## NiP (Pbca), compare: mixture
RPBE against the same mixture relaxed again results
energy in RPBE above the mixture of its competing phases: 16 meV per atom

## Cr₂SnF₈ (#2), compare: mixture
RPBE against the same mixture relaxed again results
energy in RPBE above the mixture of its competing phases: -4 meV per atom

## BaLaMg₄Cu₁₈ (#187), compare: mixture
RPBE against the same mixture relaxed again results
energy in RPBE above the mixture of its competing phases: 18 meV per atom

## ZnHfO₃ (#167), compare: mixture
RPBE against the same mixture relaxed again results
energy in RPBE above the mixture of its competing phases: 66 meV per atom

## PrNiRhAs₂ (#129), compare: mixture
RPBE against the same mixture relaxed again results
energy in RPBE above the mixture of its competing phases: -37 meV per atom

## Cs₂Ba₄CuZn₄Ge₄Si₂₅ (#82), compare: mixture
RPBE against the same mixture relaxed again results
energy in RPBE above the mixture of its competing phases: 34 meV per atom

## PbAl4O7 (C2/c), compare: mixture
RPBE against the same mixture relaxed again results
energy in RPBE above the mixture of its competing phases: -50 meV per atom

## BaAu₅ (#191), compare: mixture
RPBE against the same mixture relaxed again results
energy in RPBE above the mixture of its competing phases: -36 meV per atom